First-principles data

Within rev-vdW-DF2//r²SCAN+rVV10, the etch step (*O)3Si(CF3) + HF(g) → (*O)2SiF(CF3) + *OH (HF breaking the Si-O back bond) on α-cristobalite SiO2(101) surface with 4.9 single silanols/nm² (1.63 nm² cell) (remark: not checked against measurements) is found to have a ΔE_ads prior to reaction (< 0 when bound) of -0.46 eV, a reaction energy ΔE_r (product relative to isolated reactants) of -0.33 eV and an E(product) − E(separated reactants) at the best site found of -0.39 eV.
Within RPBE//r²SCAN+rVV10, the reaction Si-H* + Hf(NEtMe)4 → Si-Hf(NEtMe)3* + HNEtMe (ligand exchange on a hydrogen-ended surface) on Si(111), with one H on each top Si atom (1.15 nm² cell) (remark: not checked against measurements) is found to have an adsorption energy of the reactant before it reacts (negative values mean binding) of 0.60 eV, an energy of reaction between isolated reactants and isolated products of 0.92 eV, a reaction energy ΔE, separated reactants → separated products, at the most favorable site found of 0.59 eV, an energy of reaction from isolated reactants to adsorbed products, before any product desorbs of 1.71 eV and a desorption energy of the volatile product of -0.79 eV.